First-principles data

Calculations on Ca₃Au₃Sb₄ in I4̄3d with PBE yield a density of 7.59 g/cm³, an energy above competing phases of 64 meV/atom, a cohesive energy of 3.23 eV/atom and a states at Fermi level of 0.70 per eV per atom. With PBE, we obtain for La₃PbN in Pm3̄m a density of 7.81 g/cm³, an energy above competing phases of -104 meV/atom, a cohesive energy of 5.10 eV/atom and a states at Fermi level of 0.68 per eV per atom.